First-principles data

| crystal | symmetry | system | theory | result | experimental value |
|---|---|---|---|---|---|
| Bi3Se4 | R-3m | - | r2SCAN+rVV10 | cell length a 4.325 Å; c-axis length 37.72 Å; theoretical density 7.688 g/cm³; nearest-neighbor distance averaged over all atoms 2.905 Å | a = 4.23, c = 40.5 Å (rhombohedral, related to tetradymite, hexagonal axes, electron diffraction) |
| CAl4Cl6O | R3m, No. 160 | 0.5 GPa | HSE06+D3 | cell length a 12.44 Å; c-axis length 7.011 Å; theoretical density 1.849 g/cm³; nearest-neighbor distance averaged over all atoms 1.944 Å; distance from oxygen to the closest atom in its first coordination shell 1.132 Å; longest center-to-vertex distance in the O coordination polyhedron 1.132 Å | - |
| Ni8GaGe2 | Immm, No. 71 | - | DFT-r2SCAN | cell length a 3.676 Å; unit-cell edge length b 6.377 Å; c-axis length 10.86 Å; theoretical density 8.931 g/cm³; nearest-neighbor distance averaged over all atoms 2.397 Å | - |
| Al4BN4As | R3m, No. 160 | 1 GPa | DFT-r2SCAN | cell length a 2.950 Å; c-axis length 46.33 Å; theoretical density 3.562 g/cm³; nearest-neighbor distance averaged over all atoms 1.838 Å; mean first-shell distance ⟨R⟩ for the Al site 1.846 Å | - |
| Sb2Se2Te | R-3m, No. 166 | - | HSE06+D3 | cell length a 4.091 Å; c-axis length 29.70 Å; theoretical density 6.122 g/cm³; nearest-neighbor distance averaged over all atoms 2.856 Å; distance from tellurium to the closest atom in its first coordination shell 3.128 Å; longest center-to-vertex distance in the Te coordination polyhedron 3.128 Å | a = 4.115 Å (tetradymite type) |
| AgCu2AsTe4 | I-42m, No. 121 | - | DFT-r2SCAN | cell length a 6.159 Å; c-axis length 11.81 Å; theoretical density 6.081 g/cm³; nearest-neighbor distance averaged over all atoms 2.593 Å | - |
| CoNi2Ag3Al6 | Pm, No. 6 | - | DFT-PBEsol | cell length a 6.911 Å; unit-cell edge length b 2.893 Å; c-axis length 8.689 Å; theoretical density 6.682 g/cm³; nearest-neighbor distance averaged over all atoms 2.524 Å; β (conventional cell) 108.8 degrees | - |
| Mg2Hg6S5Se3 | P3m1, No. 156 | -2.4% (11-20) biaxial strain | DFT-r2SCAN | cell length a 4.181 Å; c-axis length 26.79 Å; theoretical density 6.586 g/cm³; nearest-neighbor distance averaged over all atoms 2.533 Å; distance from selenium to the closest atom in its first coordination shell 2.543 Å; longest center-to-vertex distance in the Se coordination polyhedron 2.666 Å | - |
| Ni3AlAg2Cu9 | Cm, No. 8 | - | DFT-PBEsol | cell length a 4.470 Å; unit-cell edge length b 7.753 Å; c-axis length 10.55 Å; theoretical density 9.092 g/cm³; nearest-neighbor distance averaged over all atoms 2.496 Å; β (conventional cell) 97.98 degrees | - |
| HfTi3MoSe10 | P3m1, No. 156 | - | rev-vdW-DF2 | cell length a 3.530 Å; c-axis length 30.19 Å; theoretical density 6.157 g/cm³; nearest-neighbor distance averaged over all atoms 2.578 Å | - |
| Cs2VI5Br | I4mm | - | DFT-r2SCAN | cell length a 8.364 Å; c-axis length 10.83 Å; theoretical density 4.520 g/cm³; nearest-neighbor distance averaged over all atoms 2.960 Å | - |
| Ba3Bi2P4 | C2/c | - | DFT-PBEsol | cell length a 13.94 Å; unit-cell edge length b 12.14 Å; c-axis length 6.660 Å; theoretical density 5.618 g/cm³; nearest-neighbor distance averaged over all atoms 2.803 Å; β (conventional cell) 91.17 degrees | - |
| LiTiRhSn | F-43m, No. 216 | - | DFT-PBEsol | cell length a 6.220 Å; theoretical density 7.631 g/cm³; nearest-neighbor distance averaged over all atoms 2.693 Å | - |
| Sc6Zn6SnPb2 | C2/m | at 6 GPa | DFT-r2SCAN | cell length a 7.755 Å; unit-cell edge length b 13.40 Å; c-axis length 5.326 Å; theoretical density 7.196 g/cm³; nearest-neighbor distance averaged over all atoms 2.642 Å; distance from zinc to the closest atom in its first coordination shell 2.431 Å | - |
| GaAl4N2P3 | I-4m2, No. 119 | - | DFT-HSE06 | cell length a 3.578 Å; c-axis length 24.54 Å; theoretical density 3.156 g/cm³; nearest-neighbor distance averaged over all atoms 2.120 Å; distance from nitrogen to the closest atom in its first coordination shell 2.001 Å; longest center-to-vertex distance in the N coordination polyhedron 2.006 Å | - |
| FeRh3Al2 | P4/mmm, No. 123 | -2.4% (001) biaxial strain | DFT-PBEsol | cell length a 2.884 Å; c-axis length 9.244 Å; theoretical density 9.041 g/cm³; nearest-neighbor distance averaged over all atoms 2.540 Å; distance from aluminum to the closest atom in its first coordination shell 2.524 Å; longest center-to-vertex distance in the Al coordination polyhedron 2.558 Å | - |